Computed values

- Ca16SnGe15N32 (I-4): r2SCANh computed E_gap with SO coupling 3.90 eV, crystal density 4.51 g/cm^3, energy relative to competing phases 15 meV per atom
- CuOTi3 (Cmcm): GGA-PBEsol E_f -1.22 eV/atom
- Co16Hf6Si7 (Fm-3m): r²SCAN modulus of rigidity 128 GPa, elastic modulus (E) 319 GPa
- iridium pernitride (P21/c), Na in an interstitial position (Na(i)): r2SCAN, against HSE06's band edges donor ionization energy 0.10 eV, deepest defect transition level, from the nearer of the VBM and CBM 0.10 eV
- NiRh2Tb2 (Cmce): GGA-PBEsol E_f -0.64 eV/atom
- SrWO4 (P4/nbm), no spin: r²SCAN crystal density 6.38 g/cm^3, E_coh 6.37 eV/atom; vs experiment: SrWO4 (scheelite, I41/a): density 6.354 g/cm³
- Fe10Si2Zr (Immm): r²SCAN highest magnetic moment on any atom 2.82 μB, magnetic polarization J 1.69 T, magnitude of the spin polarization at the Fermi level 18 %, energy of the lowest non-ferromagnetic order relative to the ferromagnetic state 153 meV per magnetic atom
- O6TlY3 (R-3): HSE n-type Fermi surface complexity factor N_v*K* from HSE06 1, smallest principal electron effective mass (HSE06) 0.49 mₑ, HSE06 electron effective mass along the heaviest direction 0.75 mₑ, minimum vertical separation between the two lowest conduction bands near the CBM (HSE06) 1.38 eV, assured electron complexity factor (HSE06) 1, assured electron density-of-states effective mass (HSE06) 0.55 mₑ